Calculated properties

Calculations on TaNbRu2 in P4/mmm (-1.2% biaxial strain in the (001) plane) with PET-OMat-S (machine-learned potential) (remark: without LO-TO splitting) yield a top optical phonon of 194 cm⁻¹.
Calculations on trigonal Li₂SnGa₂As in P3m1 with PET-OMAD-S (machine-learned potential) yield a volume of 19.2 Å³ per atom.
With MACE-MPA-0 (machine-learned potential), we obtain for VZr4Ti3Si8 in Pm a bulk modulus of 147 GPa.
Calculations on monoclinic Li₅TaO₅ in C2/m (uniaxial [100] strain of -0.8%) with DFT-PBE yield a lattice constant a of 9.741 Å, a lattice constant b of 4.032 Å, a lattice constant c of 5.846 Å, a density of 4.510 g/cm³, a mean distance to the nearest neighbour of 1.970 Å and a shortest distance from Ta to its first shell of neighbours of 1.995 Å.
Calculations on L12 PtNi₃ (using the PtCu₃ cell parameters) with DFT-PBE yield a density of states within about 0.2 eV of the Fermi level of 1.691 states/eV per atom, a mean Fermi velocity of 2.459 10⁵ m/s, a spin polarisation near the Fermi level of -73.27 % and a largest spin moment on one atom of 0.795 μB.
With PET-MAD-S 1.6 (machine-learned potential), we obtain for tetragonal Rb₂CaZnF₆ in P4/mmm a volume of 15.8 Å³ per atom.
Calculations on orthorhombic AuSn₈Sb in C222 (4 GPa) with DFT-PBE (remark: doubtful) yield a density of states within about 0.2 eV of the Fermi level of 0.525 states/eV per atom.
With DFT-PBE, we obtain for monoclinic Nb₂V₂WMo in C2/m (using the Zr₂V₂WMo cell parameters) a density of states within about 0.2 eV of the Fermi level of 0.524 states/eV per atom.
Calculations on cubic SRO in Pm-3m with vdW-DF-C09 yield a net moment of 0.27 μB per atom. As measured, SrRuO3 (GdFeO3-type orthorhombic perovskite, Pnma) has a saturation moment per atom of 0.32 μB (approximate).
With DFT (r2SCAN), we obtain for NbP in I41md (+1.6% uniaxial strain along [110]) a volume of 16.1 Å³ per atom.
Calculations on Ni9Sn2Sb in I4/mmm (+3% uniaxial strain along [100]) with DFT-PBEsol yield a calculated band gap of 0.00 eV.
With HSE06@PBE, we obtain for orthorhombic GeSi₂O₆ in C222 a calculated band gap of 6.38 eV.
With DFT-PBE, we obtain for a freestanding sheet of Fe₂PCl (using the Fe₂AsCl cell parameters) (remark: doubtful) a work function of 5.53 eV.
Calculations on orthorhombic Sn₃SiO₈ in Cmmm with PBE0 yield a calculated band gap of 3.83 eV.
With PET-OMat-S (machine-learned potential), we obtain for YInGaN3 in C2/m a volume of 12.7 Å³ per atom.
With DFT-PBEsol, we obtain for orthorhombic PZT 50/50 in Amm2 (uniaxial [100] strain of -1%) (remark: doubtful) a hole mass (harmonic mean over directions) of 0.552 m_e.